| crystal | space group | case | method | remark | result |
|---|---|---|---|---|---|
| elementary step MoCl4* → MoCl3* + Cl* on H-covered Mo(110) with 5.3 preadsorbed H atoms per nm² | - | 1.12 nm² cell | harmonic transition-state theory on optB88-vdW//rev-vdW-DF2 | the same calculation in rev-vdW-DF2 missed its lab check on clean surfaces' barriers; it may split as it lands; the barrier may be too low, as DFT didn't follow the whole path; may be too fast, as any rise to the separated fragments isn't counted | lg(k_fwd/s⁻¹) at 200 °C 9.3; lg(k_fwd/s⁻¹) at 300 °C 9.8; lg(k_fwd/s⁻¹) at 400 °C 10.2 |
| bare RuAl(110) surface | - | F atom (bonded to Ti, and to Al of the surface; one of 2 alike) of intact adsorbed TiF4, coverage 1.00 per nm² | r2SCAN+rVV10 | - | fluorine–titanium bond length 2.02 Å; length of the F-Al bond to the substrate 1.85 Å; height h above the top non-H atom of the adsorbate-free slab 2.0 Å |
| reaction RhCp(CO)2* → Rh(cyclo[CCHCHCHCH])(CO)2* + H* on Al/Rh-terminated RhAl(110) | - | - | optB88-vdW//rev-vdW-DF2 | this method puts whole depositions too far uphill | energy change of the surface reaction, each species adsorbed on its own 0.01 eV |
| clean NiSi(010) surface (indexed in Pnma with b as the shortest axis) | - | F atom (in CF2; bonded to C; one of 2 alike) of reacted CF3 (split into CF2 (on Si) and F (on Si)), coverage 0.89 per nm² | r2SCAN ΔSCF on r2SCAN+rVV10 geometries | not checked against measurements; the thin slab distorts; the surface is metastable, as it has a lower form; other products may be lower | F 1s BE shift (after adding the work function of the surface without adsorbates, reference: F attached to H in HF vapor) -3.69 eV; ΔBE_initial(F 1s) vs. F bonded to H in HF(g), with Φ of the adsorbate-free surface added 0.74 eV; electronic relaxation part of the work-function-corrected fluorine 1s XPS shift vs. F attached to H in HF vapour (Φ of the adsorbate-free surface added) -4.43 eV |
| Rh(111) surface under thermal ALD of Rh with RhH(PF3)4, O2 and CH3OH supplied in turn | - | doses: 10 Pa for 2 s then 100 Pa for 10 s then 100 Pa for 10 s, with 5 s purges | a mean-field microkinetic model on optB88-vdW//rev-vdW-DF2 (worse than guessing on published processes) | this model missed its lab check; no growth of Rh; that may be false, as this functional puts deposition too far uphill; the precursor alone deposits more if its residues can form a compound; not yet steady | net Rh growth per cycle at 400 °C 0.042 atoms/nm² |
| gas-phase dissociation c-Si6H12 → H11Si6 (SMILES [SiH]1[SiH2][SiH2][SiH2][SiH2][SiH2]1) + H | - | parent molecule: cyclohexasilane | CCSD(T)//ωB97X-D3(BJ) | not checked against measurements | bond cleavage energy at 0 K 3.61 eV |
| B substituting for Si at the coincidence interface of tetragonal MoSi2(110) with Si-terminated 3C-SiC(111) | - | substituting on the most open Si site, one solute atom per 0.71 nm², matched at 4:9 surface cells, rotated by 0.1°, SiC strained by -2% and -2.3% | r2SCAN meta-GGA | not checked against measurements; an idealized interface, with no sites tried inside the SiC; the solute relaxes over 1 Å off that site | E_seg vs. substitutional solute in bulk MoSi2 (E_seg < 0: segregation favored) 0.17 eV |
| AlN with an amorphous structure | - | one He atom, at one cell's lowest site, centred 2.09 Å from the nearest atom of the undisturbed glass, closest contact He to Al 2.13 Å | rev-vdW-DF2 on r2SCAN+rVV10 geometries | not checked against measurements; a learned potential made the glass | solution energy (relative to the free gas, negative if bound) 0.70 eV |
| hexafluorobutadiene adsorbed on Si(100)-(2×1), with one Cl on each dimer atom | - | coverage 0.85 per nm², intact | ωB97M-V//r2SCAN+rVV10 | not checked against measurements | adsorption energy E_ads (negative = exothermic) -0.33 eV |
| amorphous In-Zn mixed oxide with a molar In-to-Zn ratio of 1:5 | - | In atom (neighbours O at 2.13, 2.15, 2.18, 2.18, 2.22 and 2.24 Å; nearest metal Zn at 2.97 Å; 2.58 Å from the defect) at interstitial H (charge 0; as H on metal; nearest metals Zn at 1.7 Å, Zn at 2.2 Å, Zn at 2.6 Å, In at 2.6 Å and Zn at 2.6 Å) | HSE06 on r2SCAN geometries | a learned potential made the glass; this method's Ga and In couplings were 30 to 70% too small in two measured radicals; the isotropic part lacks core polarization; this form is never the stable one in HSE06 | isotropic hyperfine constant A_iso of ¹¹⁵In -65.5 MHz; smallest-magnitude principal value of the ¹¹⁵In hyperfine tensor -63.0 MHz; principal value of A(¹¹⁵In) with the second-largest magnitude -65.3 MHz; strongest principal hyperfine coupling to the indium-115 nucleus -68.3 MHz |
| Pd2Y3Si3 | Cmcm, orthorhombic | r2SCAN structure, axes a < b < c | HSE06 + Boltzmann transport with a constant mean free path | the same calculation in r2SCAN missed its lab check; so anisotropic that a polycrystal's value can lie far from the mean | ordinary RH (B ∥ a, B → 0, 295 K) -3.26 ×10⁻¹⁰ m³/C; ordinary Hall effect (OHE) coefficient in a weak b-axis magnetic field at 295 K (negative for electrons) 12.1 ×10⁻¹⁰ m³/C; ordinary weak-field Hall coefficient at 295 K with the field along the c axis (negative for electron-like carriers) 8.23 ×10⁻¹⁰ m³/C; direction-averaged initial slope dρ_H/dB of the ordinary Hall resistivity at 295 K (negative if electron-like) 5.70 ×10⁻¹⁰ m³/C |
| freestanding (010)-oriented Hf0.5Zr0.5O2 thin film 6 cation layers thick, cut from the ferroelectric orthorhombic Pca2_1 phase | - | polar axis c, Hf and Zr in alternate planes, with 2 × (O replaced by 2 F) on each face per 27 Å² cell | LDA on r2SCAN+rVV10 geometries | not checked against measurements | energy of the parent bulk crystal relative to the bulk monoclinic (P21/c) phase 43.3 meV per cation |
| CO2 adsorbed on bare Pt(111) | - | coverage 0.94 per nm², intact | r2SCAN+rVV10 | this method missed its lab check | adsorption energy E_ads (negative = exothermic) -0.27 eV |
| Mg-substituted wurtzite Al0.67Sc0.33N, 6.25% on cation sites, with 2.08% of N sites vacant to compensate | - | stress-free, one quasi-random Al29Sc16Mg3N47 cell, uniform polarization reversal through the layered hexagonal structure | DFT-LDA | - | Psp (half the switching charge along c) 100.3 μC cm⁻² |
| amorphous indium gallium zinc oxide with an atomic ratio of In:Ga:Zn = 1:1:4 | - | O atom (neighbours Zn at 1.90 Å (which has 4 O), Zn at 1.95 Å (4 O), Zn at 1.97 Å (4 O), Zn at 2.10 Å (4 O); 3.32 Å from the defect) at an O vacancy holding one H (charge 0; as H on metal; the missing O was bonded to 4 Zn; nearest metals Zn at 1.5 Å, Zn at 2.3 Å, Zn at 2.9 Å, Zn at 3.1 Å and Zn at 3.2 Å) | r2SCAN meta-GGA | a learned potential made the glass; it may ionize in a larger cell; this form is never the stable one in HSE06 | s-projected atomic spin population (PAW sphere) 0.005 electrons; np↑ − np↓ within the atomic PAW sphere 0.031 electrons |
| amorphous indium gallium zinc oxide with an atomic ratio of In:Ga:Zn = 10:1:1 | - | In atom (neighbours O at 2.06, 2.08, 2.11, 2.11 and 2.25 Å; nearest metal In at 3.20 Å; 5.09 Å from the defect) at an O vacancy (charge +1; the missing O was bonded to 3 In and 1 Ga; nearest metals Ga at 1.9 Å, In at 2.3 Å, In at 2.5 Å, In at 2.8 Å and In at 3.5 Å) | LAK on r2SCAN geometries | a learned potential made the glass; this form is never the stable one in HSE06 | s-projected atomic spin population (PAW sphere) 0.004 electrons; np↑ − np↓ within the atomic PAW sphere 0.003 electrons; local d spin magnetization in the PAW sphere 0.001 electrons |
| perovskite SrTiO3 with 2 Ti replaced by Hf in a supercell of 8 formula units | - | one quasi-random cell, stress-free, space group Cc, pseudocubic axes a ≤ b ≤ c | PBEsol on r2SCAN+rVV10 geometries | not checked against measurements; functionals give different space groups | average strontium Born charge along a 2.55 e; average Z*bb(Sr) 2.55 e; mean Z*cc(Sr) 2.52 e; average hafnium Born charge along a 6.53 e; average Z*bb(Hf) 6.53 e; mean Z*cc(Hf) 5.80 e |
| reaction Co(iPr-dad)2(g) + 4 SiH3Cl(g) → CoSi2(s) + 8/3 CH3CCH(g) + 2 SiCl2(g) + 2 CH3CN(g) + C2H4(g) + 2 HCN(g) + 32/3 H2(g) | - | iPr-dad: 1,4-diisopropyl-1,4-diazabutadiene | r2SCAN+rVV10//rev-vdW-DF2 | this method missed its lab check, putting depositions too far uphill | electronic contribution to the reaction energy 15.46 eV; thermodynamic driving force as ΔG of reaction at 200 °C, each gas at 1 bar 2.95 eV; thermodynamic driving force as ΔG of reaction at 300 °C, each gas at 1 bar 0.75 eV; thermodynamic driving force as ΔG of reaction at 400 °C, each gas at 1 bar -1.46 eV |
| otherwise H-covered Ge(001)-2×1 | - | reaction SiH3Cl(g) → SiH3* + Cl* (dissociative adsorption) at the two atoms of one dimer (bare Ge and bare Ge), 2.56 nm² cell | RPBE//r2SCAN+rVV10 | not checked against measurements | adsorption energy before reaction (negative if bound) 0.04 eV; ΔE_rxn from the separated reactants to the product -0.87 eV |
| gaseous LaCl3(OMe2) | - | name: trichloro(dimethyl ether)lanthanum | binary-encounter-Bethe (BEB) theory on Hartree-Fock orbitals with an ωB97M-V threshold | not checked against measurements; Hartree-Fock's electronic state may differ from DFT's | electron-impact ionisation rate coefficient for Maxwellian electrons at kT = 2 eV 4.6e-16 m³/s; electron-impact ionisation rate coefficient for Maxwellian electrons at kT = 3 eV 4.2e-15 m³/s; electron-impact ionisation rate coefficient for Maxwellian electrons at kT = 5 eV 2.8e-14 m³/s; electron-impact ionisation rate coefficient for Maxwellian electrons at kT = 10 eV 1.5e-13 m³/s |
| 4H-SiC | - | interstitial Ag atom, net spin 0 μB at charge +1 and 1 μB at charge 0 | HSE06 hybrid DFT | one charge is never the lowest (negative U); one vibration describes it poorly; from an extrapolated curve; such values missed their lab check | Huang–Rhys factor in charge state 0, starting from the geometry of charge state +1 60 |
| amorphous MoO3 with 4.1 OH per nm² (a model of molybdenum's native oxide) | - | bis(ethylcyclopentadienyl)ruthenium adsorbed, 1.46 nm² cell, gas at 10 Pa | transition-state theory on HSE06-D3(BJ)//r2SCAN+rVV10 | not checked against measurements; an electron probably moves on adsorption; its electronic state is in doubt; one patch of a glass that a learned potential made; the adsorbed molecule is an ion | common logarithm of the fraction of sites occupied by the intact molecule at equilibrium at 250 °C, disregarding reactions 0.0 |
| amorphous InGaZnO4 of low density (5.24 g/cm³) | - | O atom (bonded to 1 In, 1 Ga and 2 Zn at 1.85 to 2.16 Å), defect-free, quenched sample 2 | r2SCAN with semicore states | such values missed their lab check; a learned potential made the glass; the sign means little, as η is near 1 | ¹⁷O QCC (C_Q) 2.66 MHz |
| zero-bias (short-circuit) wurtzite Al0.67Sc0.33N(0001) capacitor with two SrO-terminated SrNbO3(001) contacts | - | 8 cation planes thick, ordered alloy with zigzag chains of the rarer cation, cubic perovskite SrNbO3 strained to fit the film, abrupt single-domain model | r2SCAN+rVV10 | not checked against measurements; an electrode reconstructed; carriers spilled into the film in r2SCAN+rVV10, so barriers and fields reflect a pinned band edge, not the interface | zero-field OOP polarization of the mid-film geometry (layered-hexagonal ref.) 81.5 μC cm⁻²; electric displacement D at the film center 74.4 μC cm⁻² |